First-principles data

crystal & symmetry & case & functional & remark & isotropic hyperfine coupling constant of ¹⁷⁷Hf [MHz] & axial part (A∥ − A$_{iso}$)/2 of the ¹⁷⁷Hf hyperfine tensor [MHz] \\
\hline
monoclinic HfO2 & P21/c & Sr on Hf's site next to a vacancy of O, charge +1, spin 1/2, on the O site with 3 Hf at a mean 2.08 Å, about C1 symmetry, nucleus: Hf with 7 O at 2.06 to 2.24 Å, 3.54 Å from the atom with the most spin & HSE06 & this charge is never the stable one; the isotropic part lacks core polarization & -6.33 & -0.17 \\